DFT results

According to r2SCAN+rVV10, a randomly substituted solid solution of Ge<sub>0.733</sub>Y<sub>0.267</sub>Te (space group Fm-3m) (remark: The cell didn't keep the structure that is given, since its atoms moved up to 1.3 Å from their sites, so its values are those of a distorted form) has an avg. interatomic distance for bonded Ge–Te pairs of 3.11 Å and an avg. interatomic distance for bonded Y–Te pairs of 3.10 Å.